First-principles data

OH-terminated amorphous SiO2 (4.1 OH nm⁻²), surface O atom (bonded to Si, and to Si of the adsorbate; 0.2 Å below the adsorbate-free surface's top heavy atom) beside reacted SiF2 (inserted into a surface Si-O bond), coverage 0.69 per nm² by r²SCAN+rVV10 (remark: one small patch, and a learned potential made the glass; the surface is metastable, as it has a lower form; other products may be lower) -> internuclear distance of the oxygen-silicon bond 1.62 angstrom, r(O_surf–Si_ads) 1.63 angstrom